First-principles data

an adlayer of chd on Ru(10-11), 0.93 nm² cell, chd: 1,3-cyclohexadiene by optB88-vdW//rev-vdW-DF2 (remark: not checked against measurements; at best metastable in rev-vdW-DF2) => average E$_{ads}$ at 1.1 adsorbates/nm², negative for exothermic adsorption -2.50 eV